When the (1 0 0) MoGeSi surface (space group No. 129) (t_film = 5.1 Å) is calculated with r²SCAN, the surface energy per unit area is 2.10 J/m2.